* SiMe3(NEt2) adsorbed on α-cristobalite SiO2(101) with 2.4 OSiMe3 and 2.4 OH per nm², coverage 0.61 per nm², intact: HSE06-D3//r2SCAN+rVV10 (remark: not checked against measurements; one of several forms of this termination) Ead (negative values indicate attraction to the surface) -0.60 eV